First-principles data

## zinc thiogallate (ZnGa$_{2}$S$_{4}$) [P$\bar{3}$m1]
r2SCAN meta-GGA results
modulus of rigidity: 23 GPa
modulus of elasticity in tension: 60 GPa

## RaFe$_{2}$O$_{3}$(OH)$_{2}$·9H$_{2}$O [P$\bar{1}$]
r²SCAN+U+rVV10 results
compression modulus: 29 GPa

## MnCuAsO$_{4}$ [Cmcm], start: HSE06
spin-polarised G₀W₀@HSE06 results
energy of the lowest unoccupied d state relative to the CBM (G0W0 on HSE06): 2.79 eV

## SiTe$_{2}$Se$_{2}$ [P3$_{1}$]
r²SCAN+rVV10 results
atomic volume: 34.4 A^3/atom

## BaCoInO4 [P1]
r²SCAN+U results
formation energy from the elements: -1.97 eV/atom

## Ag4RuO5 [P4/mbm]
HSE06 hybrid DFT results
ρ: 7.35 g cm⁻³

## Re$_{2}$BrCl$_{7}$ [P2$_{1}$/c]
r²SCAN+rVV10 results
modulus of rigidity: 11 GPa
modulus of elasticity in tension: 26 GPa

## ZnCoMn2O4 [I-42m]
r²SCAN+U results
remark: the magnetic order is undecided
magnetic moment: 0.38 μ_B/atom

## LiCaCuGeSe4 [I-4]
r2SCAN meta-GGA results
calculated minimum vertical gap between the valence and conduction bands: 1.15 eV

## SbSe3 [R-3]
r²SCAN+rVV10 results
formation energy from the elements: -0.04 eV/atom

## Nb$_{2}$TiMg [Ibam]
r2SCAN meta-GGA results
remark: the magnetic order is undecided
maximum on-site magnetic moment: 0.46 μB
saturation magnetic polarisation J$_{s}$: 0.00 T
magnitude of the spin polarisation of the Fermi-level density of states: 0.00 %
ferromagnetic stabilization energy relative to the lowest competing magnetic order: -2 meV per magnetic atom

## SnCu$_{2}$O$_{4}$ [I4$_{1}$/amd]
HSE06 hybrid DFT results
calculated minimum vertical gap between the valence and conduction bands: 2.92 eV
ρ: 6.09 g cm⁻³
signed distance to the hull of all other phases (positive above): 114 meV per atom

## Ir$_{2}$O$_{3}$F [P321]
r2SCAN meta-GGA results
ρ: 11.41 g cm⁻³
signed distance to the hull of all other phases (positive above): 178 meV per atom
atomization energy per atom: 4.82 eV/atom
N(E$_{F}$): 0.48 per eV per atom

## SrCaNd2Co4 [P3m1]
r2SCAN meta-GGA results
modulus of rigidity: 18 GPa
modulus of elasticity in tension: 48 GPa

## PtMn$_{5}$As$_{2}$ [P$\bar{4}$m2]
r²SCAN+rVV10 results
formation energy from the elements: -0.43 eV/atom

## Ba2La2NiAs4 [Pmmn]
r2SCAN meta-GGA results
remark: the magnetic order is undecided
magnetic moment: 0.05 μ_B/atom